Crystal & Space group & Theory & Remark & Result \\
\hline
Sc3HfGeSi7 & Pmm2 & r²SCAN & - & quadrupole coupling size (Ge) 43.4 MHz; highest NQR line (Ge) 6.93 MHz \\
ThV2Si2C & P4/mmm & r²SCAN & - & calculated band gap 0.0 eV \\
Ca6Rh2Pt & Immm & r²SCAN & - & plasma frequency 2.39 eV; rms Fermi velocity 3.17 ×10⁵ m/s; resistivity times mean free path 29.5 ×10⁻¹⁶ Ω m²; lowest plasma frequency 2.37 eV; highest plasma frequency 2.41 eV; resistivity times mean free path along best axis 29.0 ×10⁻¹⁶ Ω m² \\
MgNiW2O8 & P1 & HSE06 & - & calculated least direct gap 4.72 eV; calculated band gap with spin-orbit coupling 4.61 eV \\
Cs2U3TaO12 & C2/m & r²SCAN+U & - & mean Bader charge (Cs) 0.92 e; mean Bader charge (U) 3.01 e; mean Bader charge (Ta) 3.07 e; mean Bader charge (O) -1.16 e \\
HfMnFeAl & F$\bar{4}$3m, #216 & r²SCAN & - & site moments (Hf) -0.32 μB; site moments (Al) -0.07 μB \\
C$_{32}$H$_{30}$Cu$_{2}$N$_{6}$O$_{6}$ & P$\bar{1}$, #2 & r²SCAN+rVV10 & - & gap slope with pressure -7.7 meV/GPa; calculated gap slope with log volume 0.09 eV; calculated least direct gap slope with log volume 0.02 eV; hydrostatic bulk modulus 12.2 GPa \\
Sc$_{4}$MgCu$_{2}$Au & R$\bar{3}$m, #166 & r²SCAN & - & unscreened plasma energy of free electrons 3.77 eV; least unscreened plasma energy over polarisations 3.39 eV; lowest plasmon 12.68 eV; plasmonic quality −ε1/ε2 at 633 nm 0.12; sunlight absorbed by an opaque piece 43 %; daylight through a 10 nm film 37 % \\
MgNi$_{2}$O$_{4}$ & Cm, #8 & r²SCAN+U & - & elastic constant (C46) 14.9 GPa \\
ScAg$_{2}$In$_{4}$ & P4/mmm, #123 & r²SCAN & - & permittivity at 633 nm (ε1) -5.6; permittivity at 633 nm (ε2) 25 \\
Sc$_{2}$Ir$_{5}$InSi$_{2}$ & P4/mbm, #127 & r²SCAN & metallic, and in good metals electrons carry most of the heat & bulk over shear modulus 1.97; longitudinal sound speed 5.22 km/s; transverse sound speed 2.87 km/s; mean sound speed 3.20 km/s; Debye temperature 380 K; minimum lattice thermal conductivity 0.97 W/(m K) \\
BaSi3 & P63/mmc & r²SCAN & - & plasma frequency 5.89 eV; rms Fermi velocity 9.16 ×10⁵ m/s; resistivity times mean free path 14.8 ×10⁻¹⁶ Ω m²; lowest plasma frequency 2.73 eV; highest plasma frequency 9.44 eV; resistivity times mean free path along best axis 6.59 ×10⁻¹⁶ Ω m² \\